Computed values

Within PBEsol, the band of the bend of CH bonded to two C and Hf (the 5th highest in wavenumber of 6 such; 4 modes per cell) at the reacting site after the step O-H* + HfCp2Me2 → O-Hf(C5H5)2Me* + CH4 on α-cristobalite SiO2(101) surface with 4.9 single silanol groups per nm² (cell covering 1.6 square nanometres) (remark: such values missed their lab check in r2SCAN+rVV10; the product may have lower forms) is found to have a harmonic wavenumber (intensity-weighted mean) of 901 cm-1.